Calculated properties

Calculations on (CH3)2NNH2* → N(CH3)2* + NH2* on the Ru(0001) surface with 1.9 (Cp) nm⁻² preadsorbed (simulation cell of 1.59 nm² in the surface plane) with harmonic transition-state theory on RPBE//rev-vdW-DF2 (remark: may be too fast, as any rise to the separated fragments isn't counted; the reactant is unbound in this method, so this means little) yield a log10 k_f(200 °C) in s⁻¹ of 9.2, a log10 k_f(300 °C) in s⁻¹ of 9.9 and a log10 k_f(400 °C) in s⁻¹ of 10.4. With r²SCAN+rVV10, we obtain for a surface N atom (bonded to 2 H and Si, and to Al of the adsorbate; donating an H bond to N; level with the adsorbate-free surface's top heavy atom; one of 2 alike) beside intact adsorbed AlCl3 on (10-10) surface of β-Si3N4 with NH2 and NH coverages of 4.5 and 4.5 nm⁻² (areal coverage of 0.76 per square nanometer) a smallest bond length d(N–H) of 1.02 angstrom, a distance from N to its farthest bonded H neighbor of 1.03 angstrom, a length of the N–Si bond of 1.80 angstrom, a distance from surface N to the bonded Al atom of the adsorbate of 2.02 angstrom and a H···acceptor distance of the hydrogen bond donated to N of 1.91 angstrom. With rev-vdW-DF2, we obtain for the band of the O-H stretch of weakly hydrogen-bonded OH bonded to Si (the higher in wavenumber of 2 such; one mode per cell) at the reacting site before the step O-HfBr3* + NH3 → O-HfBr2(NH2)* + HBr (earlier: HfBr4 binds at O-H and loses Br as HBr) on α-cristobalite SiO2(101) with a single-silanol density of 4.9 nm⁻² (lateral cell size 1.6 nm²) an average length of the stretching bonds of 0.974 angstrom. Calculations on the gas-phase dissociative ionization e⁻ + Si(OMe)3(dmae) → Si(OMe)2(dmae) + OCH3⁺ (rearranged) + 2 e⁻ (dmae: 2-dimethylaminoethoxo) with ωB97M-V//ωB97X-D3(BJ) (remark: not checked against measurements) yield a thermodynamic energy threshold E_thr at 0 K of 12.36 eV. With rev-vdW-DF2//r²SCAN+rVV10, we obtain for pyridine adsorbed on hydroxylated tetragonal SrTiO3(001), SrO-ended, with 3.3 OH that bridge two Sr and 3.3 lattice OH per nm² (coverage 0.83 × 10¹⁴ cm⁻², molecular state) (remark: not checked against measurements; the real surface's reconstruction is left out; the surface is metastable, as it has a lower form) an E_ads (negative for stable adsorption) of -0.69 eV. Calculations on the reaction CH3CH2OH* → CH3CH2O* + H* on Mo(110) precovered with 4.5 N(CH3)2 per nm² (1.12 nm² cell) with rev-vdW-DF2 (remark: this method missed its lab check on clean surfaces' barriers; the layer rearranges into a higher form than its reference, and a lower one may exist) yield a transition-state energy relative to the adsorbed reactant of 0.26 eV and a reverse activation energy relative to the separately adsorbed products of 1.86 eV. With r²SCAN on HSE06 geometries, we obtain for F on O's site next to N on O's site in HfSiO4 in I41/amd (charge +1, spin 1/2, about Cs symmetry) a total spin population on the F atoms of 0.00 electrons, a total spin population on the Hf atoms of -0.02 electrons, a total spin population on the N atoms of 0.85 electrons, a total spin population on the O atoms of 0.16 electrons and a total spin population on the Si atoms of 0.01 electrons. With ωB97M-V/SMD//B3LYP-D4, we obtain for the first intermediate (IM1) of the aqueous In(OH)2(H2O)-AsH2 + HF reaction (In–As cleavage, InAs cluster model) (1 further explicit water, etchant at 1 mol/L, a path on which the metal first binds the new group; at this point: with the bond whole and a new group other than water on the metal) an In-As WBO (bond to leaving group) of 0.99, an IAO charge on the central In atom of 1.35 e, a charge of the departing As atom in the intrinsic atomic orbital basis of -0.11 e and a Wiberg bond index (WBI) for the new In-F bond of 0.39. With rev-vdW-DF2, we obtain for subsurface interstitial N beneath the ferromagnetic Co(0001) surface (N coverage 4.2 atoms/nm² (2 per cell), most weakly bound atom at its most stable subsurface site within 2.15 Å of the surface, the rest staying adsorbed) (remark: this method missed its lab check on pure metals) a relative energy vs. surface N of 0.85 eV. With HISS, we obtain for interstitial O near the interface of amorphous SiO2 on amorphous InGaZnO4 (model 2) (1.1 Å into the amorphous SiO2 from interface 2, bonded to 1 In + 1 O at charge +1, bonded to 3 In at charge -2, Fermi level at the VBM of amorphous InGaZnO4, against O2 molecules) (remark: one site in one model; its depth differs with its charge; not checked against measurements) a ΔH_f (q = +1) of -0.28 eV. Calculations on a Zn atom (neighbours O at 1.92, 2.01 and 2.14 Å; nearest metal Zn at 2.68 Å; 3.04 Å from the defect) with the most spin in its sphere at an O vacancy holding one H (charge 0; as H on metal; the missing O was bonded to 3 In; nearest metals In at 2.0 Å, In at 2.0 Å, In at 2.3 Å, Zn at 2.8 Å and Zn at 3.0 Å) in amorphous indium gallium zinc oxide with an atomic ratio of In:Ga:Zn = 4:2:3 with r2SCAN (remark: not checked against measurements; a learned potential made the glass; it may ionize in a larger cell; the isotropic part lacks core polarization; this form is never the stable one in HSE06) yield an A_iso(⁶⁷Zn) of 532 MHz, a ⁶⁷Zn HFC tensor principal value of least magnitude of 521 MHz, an intermediate-magnitude ⁶⁷Zn A-tensor principal component of 522 MHz and a largest-magnitude ⁶⁷Zn A-tensor principal component of 552 MHz. Calculations on the aqueous cleavage of the Si-N bond of SiF3-NHCH3 (a cluster model of SiCN) by H3PO4 (3 further explicit waters, etchant at 1 mol/L, an alternative to the lowest path found, associative path) with PBE0-D3(BJ)/SMD//B3LYP-D4 (remark: this method missed its lab check; rough, as a constrained structure stands in for a saddle; ωB97M-V's Si-N barriers are far below those from measured etch rates) yield a Δ‡G at 25 °C (greatest increase from the reactants or any preceding local minimum) of 72.2 kJ mol⁻¹. Calculations on SiCl adsorbed on Rh(100) (simulation cell of 1.16 nm² in the surface plane) with rev-vdW-DF2 yield an average formation energy per adsorbate at a coverage of 0.9 nm⁻², relative to gas-phase SiH4, HCl and H2 of -3.57 eV, an average formation energy per adsorbate at a coverage of 6.9 nm⁻², relative to gas-phase SiH4, HCl and H2 of -3.73 eV, an average formation energy per adsorbate at a coverage of 7.7 nm⁻², relative to gas-phase SiH4, HCl and H2 of -3.57 eV, an average formation energy per adsorbate at a coverage of 8.6 nm⁻², relative to gas-phase SiH4, HCl and H2 of -3.43 eV and an average formation energy per adsorbate at a coverage of 10.3 nm⁻², relative to gas-phase SiH4, HCl and H2 of -3.13 eV. With DD-RSH-CAM, we obtain for a Ni atom occupying an Al lattice site in ordered AlSb0.125As0.875 in F-43m (ordered alloy, 16e site, 3 As + 1 Sb neighbours at a mean 2.49 Å) (remark: this method missed its lab check) a most positive stable charge of 0.00 e and a lowest stable defect charge state of -1 e. With LAK on r²SCAN geometries, we obtain for an In atom (neighbours O at 2.10, 2.14, 2.32, 2.33 and 2.44 Å; H at 1.85 Å; nearest metal In at 3.15 Å; 1.85 Å from the defect) at an O vacancy holding one H (charge +1; as H on metal; the missing O was bonded to 3 In; nearest metals In at 2.1 Å, In at 2.3 Å, In at 2.5 Å, In at 3.1 Å and In at 3.2 Å) in amorphous indium gallium zinc oxide with an atomic ratio of In:Ga:Zn = 4:1:1 (remark: such values missed their lab check, which had only other elements; a learned potential made the glass; the sign means little, as η is near 1) a ¹¹⁵In NQCC (C_Q) of -258 MHz and an asymmetry parameter of the nuclear quadrupole interaction of 0.95. Calculations on the reaction O-H* + BCl3 → O-BCl2* + HCl (first ligand exchange) on chlorinated α-Al2O3(0001) bearing 5.1 nm⁻² terminal Cl and 5.1 nm⁻² bridging OH (periodic cell with a 1.37 nm² cross section) with transition-state theory on RPBE//r²SCAN+rVV10 (remark: r2SCAN+rVV10 missed its lab check on barriers) yield a log10 reaction rate (s⁻¹ per free site, from the gas, 1 Torr, 100 °C) of -35.0, a log10 reaction rate (s⁻¹ per free site, from the gas, 1 Torr, 200 °C) of -26.9, a log10 reaction rate (s⁻¹ per free site, from the gas, 1 Torr, 300 °C) of -21.6 and a log10 reaction rate (s⁻¹ per free site, from the gas, 1 Torr, 400 °C) of -17.9. With r2SCAN, we obtain for a near-interface O vacancy in SiO2/4H-SiC(1-100) (4.4 Å deep in the a-SiO2 layer measured from interface 1, bonded to 2 Si) (remark: one site in one model; the same calculation in HSE06 missed its lab check) an effective correlation energy U_eff at charge state +1 of -0.97 eV. Calculations on a near-interface oxygen interstitial in Al2O3/4H-SiC(0001) (Al2O3/4H-SiC(000-1) C-face interface 2, 5.2 Å into the amorphous Al2O3, neighbours 2 Al at q = 0 and 3 Al at q = -2) with HSE06 (remark: one site in one model; the defect moves or rebonds away from this site; its depth differs with its charge; this method missed its lab check) yield an effective correlation energy U_eff at charge state -1 of -1.36 eV. With r²SCAN on HSE06 geometries, we obtain for a Mn atom occupying a Ga lattice site complexed with an In atom occupying a Ga lattice site in wurtzite gallium nitride in P6_3mc (charge -1, spin 5/2, about Cs symmetry, nucleus: Ga with 4 N at 1.89 to 1.96 Å, 3.24 Å from the atom with the most spin, mean of 2 alike) an e²qQ/h for ⁶⁹Ga of -13.0 MHz and an atomic spin population (Voronoi partitioning) of 0.011 electrons. With DD-RSH-CAM, we obtain for a K atom occupying a Hf lattice site in ordered Hf0.5Zr0.5O2 in Cmmm (remark: a further charge may be stable) a most positive stable charge of 1 e and a lowest stable defect charge state of -3 e. Calculations on amorphous Ga2O3 (defect-free) with r2SCAN (remark: such values missed their lab check; a learned potential made the glass) yield a per-sample mean magnitude of the ¹⁷O nuclear quadrupole coupling constant C_Q, averaged across 8 quenched samples of 5.13 MHz, a lower end of the range of mean ¹⁷O C_Q magnitudes across 8 quenched samples of 4.98 MHz, a mean absolute C_Q(¹⁷O), max. of 8 quenched samples of 5.27 MHz, a 1σ spread in mean magnitude of C_Q for ¹⁷O between 8 independently quenched samples of 0.09 MHz, a mean size of the quadrupole coupling C_Q of ⁷¹Ga, mean over 8 quenched samples of 16.6 MHz and a mean size of the quadrupole coupling C_Q of ⁷¹Ga, lowest of 8 quenched samples of 16.0 MHz. Calculations on the HfI4 + SiHCl3 reaction HfI4(g) + 5 SiHCl3(g) → HfSi(s) + 4 SiCl3I(g) + H2(g) + 3 HCl(g) with optB88-vdW//rev-vdW-DF2 (remark: this method missed its lab check, putting depositions too far uphill) yield an electronic energy change of the reaction, ΔE of 3.70 eV, a ΔG_rxn (200 °C, each gas at 1 bar) of 2.61 eV, a ΔG_rxn (300 °C, each gas at 1 bar) of 2.41 eV and a ΔG_rxn (400 °C, each gas at 1 bar) of 2.20 eV. With r2SCAN, we obtain for Cu_i near the a-HfO2/a-In3GaZn2O8 interface (0.5 Å into the amorphous In3GaZn2O8 from interface 2, bonded to 4 O + 1 Zn at charge +3, bonded to 2 O + 1 Zn at charge +1, Fermi level at the VBM of amorphous In3GaZn2O8, against fcc Cu) (remark: one site in one model; includes a wider rearrangement of the stack; not converged with the cell's size; not checked against measurements) a ΔH_f (q = +3) of -2.01 eV. With rev-vdW-DF2//r²SCAN+rVV10, we obtain for the reaction Sc(CH3COO)* + F* + CH3COOH(g) → Sc(CH3COO)2* + HF(g) at a top Sc atom (originally bonded to 5 F) on ScF3(100) at its fivefold site (1.62 nm² cell) (remark: not checked against measurements; a state may be metastable; includes a rearrangement of the surface) a ΔE of ligand uptake of -0.04 eV.